DFT results

Y4IrSe2S (Imma) was studied in r²SCAN, where its volume-normalized absorption cross section of a small nanosphere in water (400–700 nm) equals 12 μm²/μm³ and its volume-normalized absorption cross section of a small nanosphere in water (700–1350 nm) equals 17 μm²/μm³.
Sr$_2$Ca$_8$Zn (#12) was studied in r²SCAN, where its volume equals 42.2 Å³ per atom.